Computed values

HSE06 predicts that a palladium atom occupying an antimony lattice site in stibnite Sb2S3 (Pnma, no. 62) (4c Wyckoff site, 5 S neighbors, mean distance 2.70 Å) has a distance between Pd and its nearest neighbor S in the -3 charge state of 2.29 Å and a palladium displacement from the lattice site in the -3 charge state of 1.48 Å.